Calculated properties

Calculations on YRhPtPd intermetallic (space group #47) with r2SCAN+SOC yield a mean atomic volume of 17 Å³ per atom.
With DFT-HSE06, we obtain for the cesium rubidium indium chloride CsRb2InCl4 (space group #10) a mean atomic volume of 38 Å³ per atom.